Q: What does r2SCAN give for rhombohedral TlBO2 (space group R-3, rhombohedral)?
A: The high-frequency dielectric constant ε_∞ (r2SCAN) is 3.87.

Task: estimate the r2SCAN result for rhombohedral Sc2Ca2N3 (space group R-3m, rhombohedral).
Answer: formation energy per atom -1.55 eV/atom

Q: What does strained cells' levels (r2SCAN, without spin-orbit coupling) give for BiInSnGeTe6 (space group R3) (temperature: 900, bands: hse06, carriers: electrons, doping: 19)?
A: The deformation potential constant E_1 for electrons is 1.2 eV.

Q: What does Boltzmann equation in r2SCAN+U give for MgGeWO6 (space group P42nm) (temperature: 300)?
A: The r2SCAN+U direction-averaged lattice thermal conductivity κ_L at 300 K is 11.3 W/m·K, the κ_lat along the lowest-conductivity axis (T = 300 K, BTE, r²SCAN+U) is 9.49 W/m·K, the κ_L,max/κ_L,min at 300 K from the r²SCAN+U phonon BTE is 1.29, the mean fractional linewidth ⟨Γ/ω⟩ at T = 300 K from the r2SCAN+U phonon Boltzmann equation is 1.57 % and the off-diagonal share of the phonon thermal conductivity at 300 K in an r2SCAN+U BTE calculation is 4.75 %.